{"formula": "tetragonal Zn-In-Ga compound ZnInGa6", "sg": "P4/mmm", "xc": "r²SCAN", "hyperbolic bandwidth [eV]": 0.00, "absorptive part ε2 of the interband dielectric function averaged from 800 to 2500 nm": 93}